Computed values

When a free-standing [100] nanowire (d = 1.08 nm) of ScAl [Pm3̄m, no. 221] (16 atoms per unit cell, composition Al₈Sc₈, T = 300 K, transport along the wire axis) is calculated with PBEsol on rescaled r2SCAN geometries (remark: not checked against measurements; functionals differ widely on its moments; its moments gain little, and may vanish with more k-points), the ballistic conductance G_b with E_F shifted by -0.2 eV is 7.82 G₀, the ballistic conductance G_b with E_F shifted by -0.1 eV is 6.44 G₀, the ballistic conductance G_b with E_F shifted by +0.1 eV is 9.74 G₀ and the ballistic conductance G_b with E_F shifted by +0.2 eV is 7.71 G₀.